Simulation summary

electron-induced heterolysis Al(NH₂)₃ → Al(NH₂)₂⁺ + NH₂⁻ in the gas phase / PBE0-D3(BJ)//ωB97X-D3(BJ) (remark: not checked against measurements) / 0 K thermochemical threshold energy 10.55 eV